Calculated properties

monoclinic TaNb₂Se₆H₃ [Cm] was studied in HSE06+D3, where its highest zone-centre vibration of the computed cell equals 1348 cm⁻¹ and its energy of mixing from TaSe2H and NbSe2H in the R3m structure equals -0.976 meV/atom.

Within DFT-PBEsol, NaCl-type GaN is found to have a highest zone-centre vibration of the computed cell of 566.7 cm⁻¹.

monoclinic CaAs₂ [P2₁/m] was studied in DFT-r2SCAN, where its highest zone-centre vibration of the computed cell equals 255.4 cm⁻¹.

Within MACE-MPA-0 (machine-learned potential), HfRu2Ga [Immm] is found to have a highest zone-centre vibration of the computed cell of 206.3 cm⁻¹.

tetragonal LaAgMoWO₈ [I-4] was studied in DFT-r2SCAN, where its highest zone-centre vibration of the computed cell equals 928.2 cm⁻¹ and its energy of mixing from LaAgMo2O8 and LaAgW2O8 in the I-4 structure equals -1.465 meV/atom.

monoclinic AcCuF₆ [C2/m] (external pressure of 10 GPa) was studied in DFT-HSE06, where its highest zone-centre vibration of the computed cell equals 640.7 cm⁻¹ and its largest spin moment on one atom equals 1.315 μB.

tetragonal La₂NbVO₈ [I-4m2] was studied in DFT-r2SCAN, where its highest zone-centre vibration of the computed cell equals 883.8 cm⁻¹ and its energy of mixing from LaVO4 and LaNbO4 in the I41/amd structure equals 1.674 meV/atom.

Mg2SiGeO6 [C2/m] was studied in DFT-r2SCAN, where its highest zone-centre vibration of the computed cell equals 794.6 cm⁻¹ and its energy of mixing from MgSiO3 and MgGeO3 in the Cmcm structure equals 9.674 meV/atom.